Calculated properties

Within DFT-r2SCAN, Y4AlSiNO8 (space group P21/c) is found to have a bulk modulus of 146 GPa. Within rev-vdW-DF2, CO2 (space group Pnma, orthorhombic) (under an applied pressure of 0.5 GPa) is found to have an effective mass of electrons of 0.79 m₀. VPt5 (space group P4/mmm, tetragonal) was studied in PET-OMat-S (machine-learned potential), where its formation energy from the elements equals -0.27 eV/atom. TaRuW2Mo2 (space group I4/mmm, tetragonal) was studied in DFT-r2SCAN, where its average volume per atom equals 15.8 Å³ per atom. C8H10 (space group P2_1/c, monoclinic) was studied in revTPSS, where its calculated band gap equals 4.50 eV. CsKP3 (space group Fmmm, orthorhombic) was studied in MS-PBEl, where its calculated direct gap E_g,dir equals 1.224 eV. WSb2 (space group Pa-3, cubic) was studied in LDA (VWN) (remark: doubtful: it includes the strain energy of another functional's geometry), where its E − E(Pnnm) equals 451.7 meV per atom. CaNi3SiGe3O12 (space group R-3, rhombohedral) was studied in rSCAN (remark: doubtful: it includes the strain energy of another functional's geometry), where its formation energy from the elements equals -1.91 eV/atom. RuCo3Al4 (space group P4/mmm, tetragonal) was studied in WC, where its electronic density of states near the Fermi level (within about 0.2 eV) equals 0.389 states/eV per atom. ordered NaBr0.5I0.5 (space group Imma, orthorhombic) was studied in SevenNet-l3i5 (machine-learned potential), where its average volume per atom equals 31.3 Å³ per atom. V7Ir (space group I4/mmm, tetragonal) was studied in DFT-PBEsol, where its formation energy from the elements equals -0.28 eV/atom. Within SevenNet-0 (machine-learned potential), Pd8Zn3 (space group C2/m) is found to have a lowest zone-center optical phonon frequency (negative if imaginary) of 42.65 cm^-1. Ta8Ru3Cu5 (space group P4mm, tetragonal) was studied in DFT-PBEsol, where its lowest zone-center optical phonon frequency (negative if imaginary) equals 62.16 cm^-1. Mn2GeIn (space group P4/mmm) was studied in DFT (LDA), where its bulk modulus equals 150 GPa. TiCr2MnO8 (space group Cm) was studied in DFT-r2SCAN, where its net magnetic moment μ equals 0.58 μB per atom. Cu3P (space group Pm-3m, cubic) was studied in optB88-vdW, where its effective mass of electrons equals 0.31 m₀.